Mg3O8V2 in No. 64, +1% biaxial strain in the (100) plane / r²SCAN / V/N 11.1 Å^3/atom
Ta2W3 in No. 166 / EAM (force field) (remark: without LO-TO splitting) / highest Γ-point phonon frequency 190 cm-1
Ag3NiPd in No. 10 / EAM (force field) / compression modulus 128 GPa
Na3SH in Pm-3m / PET-OMat-S (machine-learned potential) / enthalpy of formation -0.67 eV atom⁻¹
Be2P2Sr in No. 139 / PBEsol+SOC / calculated band-gap energy 0.57 eV
Au2PRbS4 in No. 23 / r2SCAN-L (remark: doubtful) / conduction-band effective mass 0.38 m_e
CdCl2 in No. 136 / HSE / calculated band-gap energy 3.91 eV [lab value: CdCl2 (phase not stated): band gap = 6.7 eV (35 K, approximate, onset of interband transition above exciton peak, reflectance)]
CdP3SbSi2Zn in No. 1 / DFT-LDA / calculated band-gap energy 0.89 eV
F4O2OsRb2 in No. 12, +1.5% shear strain between [010] and [100] / r2SCAN+D3(BJ)-ATM (remark: without LO-TO splitting) / highest Γ-point phonon frequency 957 cm-1
K3NaO2Rb2Te in No. 25 / GGA-PBEsol / lowest zone-center optical phonon frequency (negative if imaginary) 53.25 cm-1
In2Al5As6Sb in R3m / r2SCAN+D3(BJ) / calculated band-gap energy 0.15 eV
PbZn2CdSe2Te2 in Cm / PET-OMat-S (machine-learned potential) (remark: doubtful: this method may have relaxed the cell to another structure than the given one; without LO-TO splitting) / highest Γ-point phonon frequency 208 cm-1